Compound; Space group; Theory; Heat of formation [eV atom⁻¹]
NaLiBaZn; No. 99; r²SCAN; -0.02
CuScSeS; No. 12; HSE; -1.41
PdGeSe; No. 14; r2SCAN+rVV10; -0.44
SrP3; C2/m; r²SCAN; -0.78